| Crystal | Space group | Theory | Result |
|---|---|---|---|
| Y2PtGe2 | P4/mbm | DFT-r2SCAN | mean Bader basin volume V_Bader of Y 15.8 Å3; mean Bader basin volume V_Bader of Pt 27.2 Å3; mean Bader basin volume V_Bader of Ge 21.0 Å3 |
| HfNbSnB | P-3m1 | DFT-r2SCAN | mean Bader basin volume V_Bader of Hf 14.2 Å3; mean Bader basin volume V_Bader of Nb 14.8 Å3; mean Bader basin volume V_Bader of Sn 26.6 Å3; mean Bader basin volume V_Bader of B 14.2 Å3 |
| Ag2TcF6 | P42/mnm | DFT-r2SCAN | mean Bader basin volume V_Bader of Ag 20.6 Å3; mean Bader basin volume V_Bader of Tc 10.6 Å3; mean Bader basin volume V_Bader of F 15.1 Å3 |
| Ba2CuZnO4 | P4/mmm | r2SCAN+U | mean Bader basin volume V_Bader of Ba 24.3 Å3; mean Bader basin volume V_Bader of Cu 10.1 Å3; mean Bader basin volume V_Bader of Zn 22.6 Å3; mean Bader basin volume V_Bader of O 14.7 Å3 |
| Au5SnSi | P4/mmm | DFT-r2SCAN | mean Bader basin volume V_Bader of Au 20.2 Å3; mean Bader basin volume V_Bader of Sn 17.8 Å3; mean Bader basin volume V_Bader of Si 10.8 Å3 |
| Mn2RhCu | Pmm2 | DFT-r2SCAN | mean Bader basin volume V_Bader of Mn 12.0 Å3; mean Bader basin volume V_Bader of Rh 17.3 Å3; mean Bader basin volume V_Bader of Cu 12.7 Å3 |
| SrCu2S2 | I41/amd | DFT-r2SCAN | mean Bader basin volume V_Bader of Sr 18.7 Å3; mean Bader basin volume V_Bader of Cu 18.3 Å3; mean Bader basin volume V_Bader of S 27.6 Å3 |
| Sr3Sb2 | P-3m1 | r2SCAN+rVV10 | mean Bader basin volume V_Bader of Sr 22.9 Å3; mean Bader basin volume V_Bader of Sb 61.0 Å3 |
| Cs2KZn2F7 | I4/mmm | DFT-r2SCAN | mean Bader basin volume V_Bader of Cs 32.3 Å3; mean Bader basin volume V_Bader of K 17.9 Å3; mean Bader basin volume V_Bader of Zn 8.6 Å3; mean Bader basin volume V_Bader of F 13.9 Å3 |
| KAgPuBr5 | C2/c | r2SCAN+U | mean Bader basin volume V_Bader of K 24.2 Å3; mean Bader basin volume V_Bader of Ag 25.0 Å3; mean Bader basin volume V_Bader of Pu 21.8 Å3; mean Bader basin volume V_Bader of Br 42.3 Å3 |
| RbSb2(PO4)(SO4)2 | P-1 | DFT-r2SCAN | mean Bader basin volume V_Bader of Rb 26.5 Å3; mean Bader basin volume V_Bader of Sb 17.8 Å3; mean Bader basin volume V_Bader of P 2.7 Å3; mean Bader basin volume V_Bader of S 3.6 Å3; mean Bader basin volume V_Bader of O 15.9 Å3 |
| LiGaBr3 | P21/m | r2SCAN+rVV10 | mean Bader basin volume V_Bader of Li 4.0 Å3; mean Bader basin volume V_Bader of Ga 15.3 Å3; mean Bader basin volume V_Bader of Br 37.1 Å3 |
| TlInCl4 | I41/amd | r2SCAN+rVV10 | mean Bader basin volume V_Bader of Tl 30.2 Å3; mean Bader basin volume V_Bader of In 17.6 Å3; mean Bader basin volume V_Bader of Cl 35.4 Å3 |
| SrCe2ZnN4 | Cmcm | DFT-r2SCAN | mean Bader basin volume V_Bader of Sr 18.2 Å3; mean Bader basin volume V_Bader of Ce 16.5 Å3; mean Bader basin volume V_Bader of Zn 10.7 Å3; mean Bader basin volume V_Bader of N 15.7 Å3 |
| Ca2AuZn2P3 | P63/mmc | DFT-r2SCAN | mean Bader basin volume V_Bader of Ca 13.5 Å3; mean Bader basin volume V_Bader of Au 24.1 Å3; mean Bader basin volume V_Bader of Zn 14.7 Å3; mean Bader basin volume V_Bader of P 26.3 Å3 |
| Ti2AuGa3 | Imm2 | DFT-r2SCAN | mean Bader basin volume V_Bader of Ti 11.6 Å3; mean Bader basin volume V_Bader of Au 22.6 Å3; mean Bader basin volume V_Bader of Ga 16.5 Å3 |